Mo(110) covered by a half-monolayer O adlayer in threefold hollows, (2×1) periodicity, one impact of a neutral 25 eV Ar atom, incident along the surface normal, impact point 0.1 Å from the centre of the widest gap among the topmost atoms, path 1.57 Å from Mo at 0.1 Å below the top and 1.60 Å from Mo at 0.1 Å below the top, substrate at 0 K, snapshot at maximum force on the projectile
functional: r2SCAN molecular dynamics
remark: one trajectory, not a mean
force on the projectile: 21.8 eV/Å
distance from the projectile to the nearest Mo atom: 1.83 Å
depth of the projectile (below the host's highest atom, negative above it): -0.74 Å
kinetic energy of the projectile: 9.59 eV

reconstructed F-terminated amorphous Al2O3, one impact of a neutral 5 eV H atom, normal incidence, impact parameter 1.32 Å to F (0.7 Å above the top) and 1.45 Å to Al (0.5 Å below the top), slab at 0 K, at the instant of peak force on the projectile
functional: r2SCAN molecular dynamics
remark: one trajectory, not a mean; a learned potential made the glass
force on the projectile: 7.1 eV/Å
distance from the projectile to the nearest O atom: 0.90 Å
depth of the projectile (below the host's highest atom, negative above it): 0.59 Å
kinetic energy of the projectile: 2.17 eV

reconstructed β-Si3N4(0001) without any termination, one impact of a neutral 50 eV Ar atom, normal-incidence trajectory aimed 0.1 Å off the highest atom (N), 0.10 Å from N at the top and 1.47 Å from Si at depth 0.6 Å below the top, slab at 0 K, at the moment the force on the projectile is greatest
functional: r2SCAN molecular dynamics
remark: one trajectory, not a mean
force on the projectile: 39.9 eV/Å
distance from the projectile to the nearest N atom: 1.27 Å
kinetic energy of the projectile: 20.83 eV

fluorinated monoclinic HfO2(-111), with 18.3 F per nm², one impact of a neutral 25 eV Ne atom, incident along the normal, on a line that passes 1.14 Å from F 1.0 Å above the top and 1.30 Å from Hf 0.5 Å below the top, slab at 0 K, at the moment of the greatest force on the projectile
functional: r2SCAN molecular dynamics
remark: one trajectory, not a mean
force on the projectile: 22.3 eV/Å
distance from the projectile to the nearest F atom: 1.48 Å
depth of the projectile (below the host's highest atom, negative above it): -1.57 Å
kinetic energy of the projectile: 17.39 eV

pristine tungsten (100) surface, one impact of a neutral 25 eV He atom, incidence along the surface normal, lateral distance 0.93 Å to an W at the top and 1.44 Å to an W 1.5 Å below the top, slab temperature 0 K, at peak projectile force
functional: r2SCAN molecular dynamics
remark: one trajectory, not a mean
force on the projectile: 83.4 eV/Å
distance from the projectile to the nearest W atom: 1.04 Å
depth of the projectile (below the host's highest atom, negative above it): 1.38 Å
kinetic energy of the projectile: 2.23 eV

Si-CH3-capped amorphous SiO2 with 4.1 groups per nm², one impact of a neutral 35 eV Ar atom, incident along the normal, on a line that passes 0.98 Å from H 1.2 Å above the top and 1.54 Å from H 1.4 Å above the top, slab at 0 K, at the moment of the greatest force on the projectile
functional: r2SCAN molecular dynamics
remark: one trajectory, not a mean; a learned potential made the glass
force on the projectile: 12.2 eV/Å
distance from the projectile to the nearest Si atom: 1.83 Å
depth of the projectile (below the host's highest atom, negative above it): 0.26 Å

Si(111)–CH3, one impact of a neutral 25 eV Ar atom, incident along the normal, on a line that passes 1.03 Å from H 2.3 Å above the top and 1.30 Å from H 2.3 Å above the top, slab at 0 K, at the moment of the greatest force on the projectile
functional: r2SCAN molecular dynamics
remark: one trajectory, not a mean
force on the projectile: 8.3 eV/Å
distance from the projectile to the nearest Si atom: 1.97 Å
depth of the projectile (below the host's highest atom, negative above it): 2.17 Å
kinetic energy of the projectile: 0.93 eV

clean Si0.5Ge0.5(100) with the p(2×2) buckled-dimer reconstruction, one impact of a neutral 50 eV Ar atom, incident at 55° from the normal, on a line that passes 1.65 Å from Ge at the top and 1.99 Å from Ge 1.5 Å below the top, slab at 0 K, at the moment of the greatest force on the projectile
functional: r2SCAN molecular dynamics
remark: one trajectory, not a mean
force on the projectile: 26.6 eV/Å
distance from the projectile to the nearest Si atom: 1.63 Å
depth of the projectile (below the host's highest atom, negative above it): -0.51 Å
kinetic energy of the projectile: 35.87 eV